First-principles data

## monoclinic Ga6P3As2Sb (space group Cm, monoclinic), S atom occupying an As lattice site (SAs) (site 2 of 2), 1 in 6
PBEsol results
remark: doubtful
substitutional energy: -0.07 eV

## SrSc2TiO6 (space group Pmn21), Y substituting for Sr, 1 in 4
r2SCAN results
substitutional energy: -0.67 eV

## monoclinic Hf8C4N3 (space group C2/m, monoclinic), Ti atom occupying a Hf lattice site (TiHf) (next to 4 C and 1 N), 1 in 16
HSE06 results
remark: doubtful: it includes the strain energy of another functional's geometry
substitutional energy: 0.17 eV

## tetragonal TiPt5P (space group P4/mmm, tetragonal), Cl atom occupying a P lattice site (ClP), 1 in 4
LDA results
remark: doubtful: it includes the strain energy of another functional's geometry
substitutional energy: 3.60 eV

## InAl4Te7 (space group Pmn21), Pb substituting for Al (site 2 of 2), 1 in 16
LDA results
remark: doubtful: it includes the strain energy of another functional's geometry
substitutional energy: 0.56 eV

## MgAgCl3 (space group P-31m), Cu substituting for Mg, 1 in 6
LDA results
remark: doubtful: it includes the strain energy of another functional's geometry
substitutional energy: 4.77 eV

## rhombohedral Ni3Cu3Al2 (space group R3m, rhombohedral), Ag atom occupying a Cu lattice site (AgCu) (next to 4 Al, 1 Cu and 3 Ni), 1 in 12
PET-OMAD-S (machine-learned potential) results
substitutional energy: 0.71 eV

## Mg2MnIr5B2 (space group P4/mbm), Pd substituting for Ir (4-fold site), 1 in 20
PBEsol results
remark: not the ground state
substitutional energy: 0.30 eV

## B27 TiSi, Pt atom occupying a Si lattice site (PtSi), 1 in 16
PBEsol results
substitutional energy: 0.65 eV

## trigonal Mg3Y3Ir2Zn (space group P31m, trigonal), La atom occupying an Y lattice site (LaY), 1 in 9
vdW-DF-cx results
remark: doubtful: it includes the strain energy of another functional's geometry
substitutional energy: 0.22 eV

## chalcopyrite CuGaTe2 (space group I-42d), Cl substituting for Te, 1 in 16
PET-OMAD-S+D3(BJ) (machine-learned potential) results
substitutional energy: 0.26 eV

## tetragonal ScRh2NiB (space group P4/mmm, tetragonal), Mn atom occupying a Rh lattice site (MnRh), 1 in 12
r2SCAN+rVV10 results
substitutional energy: 1.54 eV

## hexagonal ScAgGe (space group P-6m2, hexagonal), Ga atom occupying a Ge lattice site (GaGe), 1 in 12
r2SCAN+SOC results
remark: doubtful: it includes the strain energy of another functional's geometry
substitutional energy: -0.09 eV

## tetragonal CuInSiTe4 (space group I-4, tetragonal), Mn atom occupying a Cu lattice site (MnCu), 1 in 5
MACE-MPA-0 (machine-learned potential) results
substitutional energy: 0.20 eV

## In5Al2Sb7 (space group Imm2), Si substituting for Sb (site 3 of 4), 1 in 14
r2SCAN results
substitutional energy: 1.23 eV

## L12 TaCo3, Hf atom occupying a Ta lattice site (HfTa), 1 in 8
SG4 results
substitutional energy: 0.06 eV

## tetragonal RuSn2 (space group I4/mcm, tetragonal), In atom occupying a Ru lattice site (InRu), 1 in 8
r2SCAN results
substitutional energy: 0.51 eV

## GdOCl (space group P4/nmm), Se substituting for Cl, 1 in 8
HSE06 results
substitutional energy: 3.11 eV

## tetragonal YB4 (space group P4/mbm, tetragonal), P atom occupying a B lattice site (PB) (site 1 of 3), 1 in 32
HSE06 results
substitutional energy: 3.73 eV

## orthorhombic HfPdSi (space group Pnma, orthorhombic), Bi atom occupying a Si lattice site (BiSi), 1 in 8
PBEsol results
substitutional energy: 2.61 eV

## Au3InBi2 (space group C2/m), Zn substituting for In, 1 in 6
vdW-DF3-opt2 results
remark: doubtful: it includes the strain energy of another functional's geometry
substitutional energy: 0.38 eV

## tetragonal MgY2Al (space group P4/mmm, tetragonal), Sn atom occupying an Al lattice site (SnAl), 1 in 8
r2SCAN results
substitutional energy: -0.83 eV

## M-type GdTaO4 (space group C2/c, monoclinic), Au atom occupying a Ta lattice site (AuTa), 1 in 4
r2SCAN results
substitutional energy: 12.80 eV

## hexagonal Hf5Ge3 (space group P63/mcm, hexagonal), vanadium atom occupying a Ge lattice site, 1 in 12
PET-OMat-S (machine-learned potential) results
substitutional energy: 2.28 eV